DFT results

| crystal | space group | theory | formation enthalpy [eV per atom] |
|---|---|---|---|
| C$_{12}$H$_{9}$NO$_{4}$S$_{2}$ | P$\bar{1}$, #2 | r2SCAN+rVV10 | -0.2 |
| Fe$_{3}$PaB | Pm$\bar{3}$m, #221 | r2SCAN | -0.1 |
| Y$_{8}$CSe$_{4}$S$_{3}$ | R$\bar{3}$m, #166 | r2SCAN | -2.0 |
| Nb$_{2}$CaK$_{2}$O$_{7}$ | I4/mmm, #139 | r2SCAN | -2.8 |
| GaZn$_{4}$Au$_{5}$ | P4/mmm, #123 | r2SCAN | -0.2 |
| trigonal Eu1 O6 Sb1 Ti1 | P312 | r2SCAN | -2.6 |
| PtRhLa$_{2}$ | Amm2, #38 | r2SCAN | -1.0 |
| Zn$_{5}$Cu$_{5}$Ca$_{2}$ | Pmmm, #47 | r2SCAN | -0.2 |
| Pd$_{2}$CsCl$_{5}$ | Pnma, #62 | r2SCAN+rVV10 | -1.1 |
| NaMnTeO6 | P-31c | r2SCAN | -1.4 |
| PuCuF$_{6}$ | P$\bar{1}$, #2 | r2SCAN | -3.1 |
| Ir$_{9}$NiMn$_{2}$ | P4/mmm, #123 | r2SCAN | -0.1 |
| ScGe$_{3}$ | Pm$\bar{3}$m, #221 | r2SCAN | -0.2 |
| Zr3GeP | Cmcm | r2SCAN | -1.1 |
| Sn$_{2}$In$_{6}$Mg$_{3}$ | P1, #1 | r2SCAN | 0.0 |
| Mo$_{3}$W$_{2}$V$_{2}$ | C2/m, #12 | r2SCAN | -0.1 |
| AlAg$_{4}$La$_{5}$ | P4/mmm, #123 | r2SCAN | -0.3 |
| CoMg$_{2}$Sc$_{6}$ | Amm2, #38 | r2SCAN | 0.0 |
| Sr3ScTi2O9 | P-3m1 | r2SCAN | -3.3 |
| SnInTi$_{4}$ | C2/m, #12 | r2SCAN | -0.3 |
| Ni$_{2}$Th$_{2}$Te | C2/m, #12 | r2SCAN | -0.8 |
| Ba5Ag5Zn2 | C2/m | r2SCAN | -0.2 |
| Pt$_{6}$PdRh$_{5}$ | Immm, #71 | r2SCAN | 0.0 |
| Eu2Pt4AlSi3 | P-4m2 | r2SCAN | -1.1 |